{"compound": "MgCp2 adsorbed on GaN(0001), with OH on three in four of the top Ga atoms and H2O on the rest", "system": "coverage 0.95 per nm², intact", "method": "r2SCAN+rVV10", "remark": "not checked against measurements; partly dissociated, with a bond stretched by over 18%; the gap nearly closes, so it's sensitive to the cell and method; the slab has an unscreened polarization field; the surface is metastable, as it has a lower form; a bond of the surface opens", "adsorption energy E_ads (negative = exothermic) [eV]": -0.95}
{"compound": "gaseous GeH2I2", "method": "ωB97X-D3(BJ)", "molecular dipole moment [D]": 1.24}
{"compound": "interstitial oxygen in amorphous InGaZnO4", "system": "at a site where it rests at charge 0 as a peroxide ion, with O bonded to Ga at 1.85 Å, In at 2.28 Å, In at 2.29 Å, and O bonded to Zn at 1.96 Å, In at 2.22 Å, Fermi level at the conduction band minimum, against ½O2", "method": "DD-PBE0", "remark": "a learned potential made the glass; not checked against measurements, and a related check on crystals missed; one site in one model; a lower form exists", "defect formation energy, q = -2 [eV]": -1.61}
{"compound": "non-crystalline Ga2O3", "system": "Ga atom (neighbours O at 1.83, 1.83, 1.86 and 1.88 Å; nearest metal Ga at 2.82 Å; 4.97 Å from the defect) at an O vacancy holding one H (charge 0; as H on metal; the missing O was bonded to 3 Ga; nearest metals Ga at 1.9 Å, Ga at 2.1 Å, Ga at 2.3 Å, Ga at 3.1 Å and Ga at 3.1 Å)", "method": "LAK on r2SCAN geometries", "remark": "not checked against measurements; a learned potential made the glass; the isotropic part lacks core polarization; this form is never the stable one in HSE06", "Ga-69 isotropic HFCC [MHz]": 103, "principal hyperfine parameter A_ii(⁶⁹Ga), smallest by absolute value [MHz]": 99.0, "gallium-69 principal hyperfine parameter A of intermediate magnitude [MHz]": 100, "largest-magnitude principal component of the gallium-69 hyperfine interaction [MHz]": 110}
{"compound": "In-Ga-Zn oxide (amorphous, 3:2:1 metal atomic ratio)", "system": "O atom (bonded to 1 In, 1 Ga and 1 Zn; to 1 In, 1 Ga and 2 Zn without the defect; 2.80 Å from the defect) at an O vacancy (charge 0; the missing O was bonded to 1 In, 2 Ga and 1 Zn; nearest metals In at 1.6 Å, Ga at 1.6 Å, Ga at 2.7 Å, Zn at 3.1 Å and Ga at 3.2 Å)", "method": "LAK on r2SCAN geometries", "remark": "such values missed their lab check; a learned potential made the glass; the structure isn't a minimum in HSE06", "¹⁷O quadrupole coupling constant (C_Q) [MHz]": 4.68}
{"compound": "hexagonal niobium nitride", "space_group": "No. 187", "system": "point defect Na_Nb, element-rich limits at μ_i = μ_i(pure element) or where a vacancy formation energy reaches zero, other compounds neglected", "method": "RPBE on r2SCAN geometries", "remark": "not checked against measurements; a structure wasn't relaxed in its final electronic state", "heat of solution of bulk sodium at the Nb-rich limit [eV]": 3.58, "heat of solution of bulk sodium at the N-rich limit [eV]": 1.67}
{"compound": "Si4O5N2/Si(001)", "system": "Si dangling bond (backed by three Si, a model of the Pb1 centre) near the interface, 1.0 Å into the Si from interface 2, total charge +1, reaction: Si-H → H in one of that atom's back bonds", "method": "DFT-HSE06", "remark": "one path at one site in one model; the bonds that change differ from those named; this method missed its lab check", "relative energy of the transition state, referenced to the neutral passivated site and a Si VBM hole [eV]": 1.85, "final-state total energy relative to the neutral passivated site plus a hole at the Si valence-band top [eV]": 1.41}
{"compound": "silicon (001)-2x1 passivated with hydrogen except at the sites involved", "system": "reaction GeCl3* + H* → GeCl2* + HCl(g) (elimination from an adsorbed fragment; the group's Cl leaves with the other site's H) at the two atoms of one dimer (Si-GeCl3 and Si-H), 2.36 nm² supercell", "method": "RPBE//r2SCAN+rVV10", "remark": "not checked against measurements; the path's product lies well above the lowest", "reaction energy ΔE with the products at infinite separation [eV]": 2.51, "E_adsorbed products − E_reactants, before desorption [eV]": 2.45, "ΔE for desorption of the volatile product [eV]": 0.06}